Calculated properties

r2SCAN predicts that tetragonal ordered Ba0.5Ca0.5F2 in P4/mmm, No. 123 (+3% (001) biaxial strain, out-of-plane dimension fixed) has a mean nearest-neighbour distance of 2.519 angstrom, a smallest first-neighbour distance of fluorine of 2.491 angstrom and a first-shell F bond distance (max.) of 2.966 angstrom. As measured, Ti (P63/mmc) has a Young's modulus of 110 GPa (approximate) and a Poisson's ratio of 0.34 (>99% pure). As measured, Ti (phase not stated) has a shear modulus of 44 GPa (listed as C44 of isotropic polycrystal). GFN1-xTB (tight binding) predicts that fcc titanium has a Hill shear modulus of 61.58 GPa, an E_Hill of 162.9 GPa, an elastic stiffness constant C11 of 222.6 GPa, an elastic stiffness constant C12 of 118.5 GPa, an elastic stiffness constant C44 of 68.90 GPa and an isotropic Poisson ratio (VRH) of 0.323. GFN1-xTB (tight binding) predicts that B3 aluminum monophosphide has an average volume per atom of 21.5 A^3/atom. WC gives trigonal Cd3HgS2Se2 in P3m1, No. 156 ((0001) plane strained biaxially by -1%) (remark: doubtful: the gap is so narrow that the bands may be crossed or inverted) a theoretical E_gap of 0.14 eV. LDA gives PtNi3 in R-3m (spins ferromagnetic) a mean density of states in a window of roughly ±0.4 eV centred on E_F of 1.529 states/eV per atom, a spin polarisation of the electronic states near the Fermi level of -60.49 % and a largest single-site spin moment (m_max) of 0.714 μ_B. HSE03 gives HfTiS4 in P-3m1 (-1.2% uniaxial strain along [0001]) (remark: doubtful: the step to a band edge, which was taken from another method's bands, may not hold here) a theoretical E_gap of 0.60 eV. PET-OMAD-S (machine-learned potential) predicts that orthorhombic HfSi6Ta2 in C222, No. 21 has a ΔE_f of -0.58 eV/atom. PBE gives a 2D sheet of WTe2 (tungsten(IV) telluride) (biaxially strained in plane by +1.6%) a lowest optical-branch frequency at the BZ center (negative for an imaginary mode) of 117.8 cm-1. PET-OMat-S (machine-learned potential) gives CdZnTe2 in R3m (at 1 GPa) an average volume per atom of 32.1 A^3/atom. BLYP gives PbTeO3 in P21/m an average electron effective mass of 2.05 m_0. SevenNet-l3i5+D3(BJ) (machine-learned potential) gives orthorhombic PbTiO3 (lead(II) titanate) in Amm2, No. 38 an energy per atom referenced to the Pm-3m structure of -13.91 meV per atom. PBEsol predicts that rhombohedral C2SiTi in R3m, No. 160 ((0001) plane strained biaxially by -0.75%) has a ΔE vs. the undeformed cell of 1.727 meV per atom and an average of the two in-plane principal stresses (tension taken as positive) of -3.136 GPa. r2SCAN predicts that Y2TaNbO8 in C2 (+3% uniaxial strain along [010]) has an average volume per atom of 12.5 A^3/atom. PBEsol gives ZrTi7N4 in Cm a smallest first-neighbour distance of zirconium of 2.177 angstrom and a first-shell Zr bond distance (max.) of 2.181 angstrom. MACE-MPA-0 (machine-learned potential) gives a sheet of WMoS4 (+1% uniaxial strain along a shortest lattice vector) a ΔE vs. the undeformed cell of 1.298 meV per atom and a 2D uniaxial stress σ (positive in tension) of 1.403 N/m. HSE06@PBE gives Zn2Ge3Sn3O8 in P4mm a theoretical E_gap of 1.58 eV. r2SCAN+D3(BJ) predicts that monoclinic ordered ZrSe1.5Te0.5 in Cm, No. 8 has a smallest first-neighbour distance of zirconium of 2.671 angstrom and a first-shell Zr bond distance (max.) of 2.906 angstrom. r2SCAN+rVV10 predicts that monoclinic Mo4S2SeTe5 in Pm, No. 6 (remark: doubtful: it includes the strain energy of another functional's geometry) has a ΔE_f of -0.51 eV/atom. PET-OMat-S (machine-learned potential) gives Ge2STe in Pm (+0.8% biaxial strain in the (100) plane) an average volume per atom of 27.1 A^3/atom. EAM (force field) gives hcp aluminium in P63/mmc, No. 194 ((0001) plane strained biaxially by -1%) (remark: without LO-TO splitting) a maximum zone-center phonon frequency (no LO-TO splitting) of 294 cm-1. LAK predicts that tetragonal Co2MoSi2V in P-4m2, No. 115 (remark: doubtful) has a mean density of states in a window of roughly ±0.2 eV centred on E_F of 0.951 states/eV per atom. LDA predicts that tetragonal Lu2Pd2Sn in P4/mbm, No. 127 (remark: doubtful: it includes the strain energy of another functional's geometry) has a ΔE_f of -0.91 eV/atom. LDA predicts that hexagonal InNi2 in P63/mmc, No. 194 (remark: doubtful) has a mean density of states in a window of roughly ±0.2 eV centred on E_F of 0.614 states/eV per atom. RPBE predicts that orthorhombic ordered TaAs0.5P0.5 in Imm2, No. 44 ((001) plane strained biaxially by -2%) has a mean density of states in a window of roughly ±0.2 eV centred on E_F of 0.126 states/eV per atom.